First-principles data

compound & system & method & remark & Bader charge of the reacting Al atom at the transition state [e] & Bader charge of the reacting O atom at the transition state [e] & Bader charge of the reacting Mo atom at the transition state [e] & Bader charge of the reacting F atom at the transition state [e] \\
\hline
a-Al$_{2}$O$_{3}$ slab with 7.2 surface OH per nm² & reaction MoOF4 → MoOF3* + F* (with one of the surface's OH pulled off it and onto the Mo), 1.11 nm² supercell & r2SCAN+rVV10 & one patch of a glass that a learned potential made; the slab has a lower form & 2.60 & -1.28 & 2.97 & -0.80 \\